DFT results

Ti3Fe5RuSi2Ge (space group No. 8) | GGA-PBEsol | modulus of rigidity (Hill average): 145.0 GPa | modulus of elasticity (Hill average): 363.6 GPa | maximum phonon frequency at Γ (simulation cell): 397.4 cm-1 | energy relative to the composition-weighted average of Ti3Fe5RuSi3 and Ti3Fe5RuGe3 in their Imm2 forms: -0.178 meV per atom | ν_VRH: 0.254 | v_L (polycrystal): 7.537 km/s
Ta4Nb3N7 (space group No. 187) | N12 | modulus of rigidity (Hill average): 262.5 GPa | modulus of elasticity (Hill average): 631.7 GPa | C11: 687.8 GPa | C12: 185.9 GPa | C13: 151.2 GPa